Calculated properties

1. free pair of neutral beryllium and molybdenum atoms, zero of energy at infinitely separated atoms, lowest electronic state obtained: scalar-relativistic CCSD(T) (remark: not checked against measurements) pair potential V(r) at r = 0.35 Å 1021.0 eV, pair potential V(r) at r = 0.4 Å 720.9 eV, pair potential V(r) at r = 0.45 Å 520.6 eV, pair potential V(r) at r = 0.5 Å 384.7 eV, pair potential V(r) at r = 0.6 Å 223.2 eV, pair potential V(r) at r = 0.7 Å 136.2 eV
2. free pair of neutral nitrogen and osmium atoms, zero of energy at infinitely separated atoms, lowest electronic state obtained: scalar-relativistic LDA (remark: not checked against measurements; lacks spin-orbit coupling, which matters here) pair potential V(r) at r = 0.8 Å 129.8 eV, pair potential V(r) at r = 0.9 Å 69.84 eV, pair potential V(r) at r = 1 Å 35.79 eV, pair potential V(r) at r = 1.1 Å 16.00 eV, pair potential V(r) at r = 1.2 Å 4.397 eV, pair potential V(r) at r = 1.3 Å -2.231 eV
3. free pair of neutral chlorine and palladium atoms, zero of energy at infinitely separated atoms, lowest electronic state obtained: scalar-relativistic r2SCAN (remark: not checked against measurements) pair potential V(r) at r = 2 Å -2.778 eV
4. free pair of neutral titanium and iridium atoms, zero of energy at infinitely separated atoms, lowest electronic state obtained: scalar-relativistic LDA (remark: not checked against measurements; lacks spin-orbit coupling, which matters here) pair potential V(r) at r = 1.6 Å -4.131 eV, pair potential V(r) at r = 1.8 Å -7.632 eV
5. free pair of neutral manganese and tungsten atoms, zero of energy at infinitely separated atoms, lowest electronic state obtained: scalar-relativistic MP2 (remark: not checked against measurements) pair potential V(r) at r = 0.9 Å 206.7 eV
6. free pair of neutral beryllium and germanium atoms, zero of energy at infinitely separated atoms, lowest electronic state obtained: scalar-relativistic r2SCAN (remark: not checked against measurements) pair potential V(r) at r = 0.8 Å 61.69 eV, pair potential V(r) at r = 0.9 Å 40.26 eV, pair potential V(r) at r = 1 Å 27.18 eV, pair potential V(r) at r = 1.1 Å 18.64 eV, pair potential V(r) at r = 1.2 Å 12.51 eV, pair potential V(r) at r = 1.3 Å 8.177 eV
7. free pair of neutral lithium and tellurium atoms, zero of energy at infinitely separated atoms, lowest electronic state obtained: scalar-relativistic CCSD(T) (remark: not checked against measurements) pair potential V(r) at r = 0.35 Å 911.7 eV, pair potential V(r) at r = 0.4 Å 654.5 eV, pair potential V(r) at r = 0.45 Å 487.2 eV, pair potential V(r) at r = 0.5 Å 372.3 eV, pair potential V(r) at r = 0.6 Å 224.7 eV, pair potential V(r) at r = 0.7 Å 137.1 eV
8. free pair of neutral strontium and ruthenium atoms, zero of energy at infinitely separated atoms, lowest electronic state obtained: scalar-relativistic CCSD(T) (remark: not checked against measurements) pair potential V(r) at r = 1.6 Å 8.595 eV, pair potential V(r) at r = 1.8 Å 2.077 eV, pair potential V(r) at r = 2 Å 0.066 eV